Ca$_{2}$AuCu$_{4}$As$_{3}$ (P-4m2, #115)
functional: PET-OMAD-S (machine-learned potential)
elastic constant C44: 14.34 GPa
Poisson's ratio (Hill average): 0.385
longitudinal speed of sound in a polycrystal: 3.971 km/s
transverse speed of sound in a polycrystal: 1.720 km/s
elastic Debye temperature: 223.9 K

Pb$_{3}$HgTe$_{4}$ (P4/mmm, #123)
functional: PET-OMAD-S (machine-learned potential)
energy of formation: -0.3 eV per atom

B-ditantalum pentoxide (C2/c, #15), (100)-plane biaxial strain: +2%
functional: PBEsol
energy relative to the unstrained cell: 7.305 meV/atom
mean in-plane stress, positive in tension: 5.079 GPa

C$_{6}$H$_{8}$N$_{10}$O$_{10}$ (P-1, #2), external pressure of 6 GPa
functional: HSE06+D3
longest distance from H to its first shell of neighbours: 1.026 Å
change in volume: -17.33 %

LaY4ScO9 (Cm)
functional: TASK
mean electron mass: 1.46 electron masses

PdCuSn4 (P4/mmm)
functional: mBEEF
calculated band gap: 0.0 eV

ZrTiIr (Imma), +0.5% biaxial strain in the (001) plane
functional: r2SCAN
longest distance from Ir to its first shell of neighbours: 3.179 Å
strain normal to the (001) plane: -0.486 %

ordered Sr$_{3}$Al$_{0.5}$In$_{0.5}$O (Fm-3m, #225), (001)-plane biaxial strain: +0.75%
functional: PBEsol
density of states within about 0.2 eV of the Fermi level: 0.969 states/eV per atom
energy relative to the unstrained cell: 0.262 meV/atom
mean in-plane stress, positive in tension: 0.301 GPa

Sc$_{2}$PtCu$_{2}$ (I4/mmm, #139)
functional: r2SCAN
energy of formation: -0.7 eV per atom

C$_{6}$H$_{6}$BrN (P2$_{1}$/m, #11), external pressure of 3 GPa
functional: rVV10
remark: without LO-TO splitting
top optical phonon: 3151 cm⁻¹

BaMn$_{2}$PSb (I4mm, #107)
functional: r2SCAN
remark: doubtful: it includes the strain energy of another functional's geometry
energy of formation: -0.6 eV per atom

SrScAgTe$_{3}$ (P2$_{1}$/m, #11)
functional: PBEsol
remark: doubtful: the gap is so narrow that the bands may be inverted
mean electron mass: 0.43 electron masses

AgCuAu$_{3}$Sn$_{3}$ (P3m1, #156), (10-10)-plane biaxial strain: +1.5%
functional: PBEsol
density of states within about 0.2 eV of the Fermi level: 0.377 states/eV per atom
mean in-plane stress, positive in tension: 0.946 GPa

HfNbSe$_{4}$ (P-3m1, #164)
functional: PET-OMat-S (machine-learned potential)
remark: doubtful: it includes the strain energy of another functional's geometry
energy of formation: -1.0 eV per atom

ZrNi2Si (P63/mmc)
functional: PBEsol+DMFT
largest lasting moment of a d shell in the paramagnet: 0.076 μB
largest instantaneous moment of a d shell: 1.016 μB
mass enhancement of the quasiparticles: 1.185

HgZnSSe (P63mc)
functional: PBEsol
energy of formation: -0.4 eV per atom

MgPt$_{5}$P (P4/mmm, #123)
functional: PBEsol
energy of formation: -0.6 eV per atom

Au$_{5}$Cu$_{3}$ (P4/mmm, #123)
functional: EAM (force field)
bulk modulus: 140 GPa

Cu$_{2}$CoI$_{4}$ (Fmm2, #42), (001)-plane biaxial strain: +0.75%
functional: MACE-MPA-0 (machine-learned potential)
volume: 32 Å³ per atom

C$_{2}$N$_{4}$O$_{4}$Te$_{3}$ (C2/c, #15), uniaxial strain ε = -2.4% along [010]
functional: HSE06+D3
calculated band gap: 1.2 eV

Ga5InP4Sb2 (Pmm2)
functional: evGW0@r2SCAN
calculated band gap: 1.1 eV

Sr2SnO4 (P42/ncm), +0.5% uniaxial strain along [001]
functional: PBEsol0
onset of strong absorption (10 per μm): 6.135 eV
reflectance at 589 nm: 8.392 %
refractive index at 589 nm: 1.816
extinction coefficient at 589 nm: 0.000
refractive index at 193 nm: 2.166
extinction coefficient at 193 nm: 0.207

CI$_{3}$F (Pnma, #62), external pressure of 3 GPa
functional: r2SCAN+D3(BJ)
calculated band gap: 1.8 eV

BaIrRh$_{2}$In$_{4}$ (R-3m, #166), (11-20)-plane biaxial strain: +4.5%, cell clamped out of plane
functional: PET-OMAD-S (machine-learned potential)
energy relative to the unstrained cell: 36.98 meV/atom
mean in-plane stress, positive in tension: 5.277 GPa

LaAlSiO (P63mc), at 2.5 GPa
functional: HSE06
change in volume: -2.487 %

BaPbTaNbO$_{6}$ (F-43m, #216)
functional: HISS+SOC
density of states within about 0.2 eV of the Fermi level: 0.407 states/eV per atom

Ca$_{3}$Cu$_{2}$Cd$_{2}$P$_{4}$ (P-3m1, #164)
functional: PBEsol
remark: doubtful: the gap is so narrow that the bands may be inverted
hole mass (harmonic mean over directions): 0.160 m_e

Sc$_{4}$TiMnCu$_{6}$ (P-3m1, #164)
functional: PBEsol
density of states within about 0.4 eV of the Fermi level: 0.979 states/eV per atom
spin polarisation near the Fermi level: -13.53 %
largest spin moment on one atom: 2.633 μB

MgHF (Pmn2$_{1}$, #31)
functional: G0W0+BSE
median energy of the optical transitions: 8.481 eV

Ti$_{4}$NiRh (P4/mmm, #123), (001)-plane biaxial strain: -1%
functional: r2SCAN
lattice constant a: 2.999 Å
lattice constant c: 9.843 Å
density: 6.624 g/cm³
mean distance to the nearest neighbour: 2.637 Å
shortest distance from Rh to its first shell of neighbours: 2.666 Å
longest distance from Rh to its first shell of neighbours: 2.666 Å

ScBi2O4Cl (P4/mmm)
functional: r2SCAN
remark: without LO-TO splitting
top optical phonon: 576 cm⁻¹

Mo$_{6}$Co$_{7}$ mu phase, external pressure of 1.5 GPa
functional: N12
net moment: 0.1 μB per atom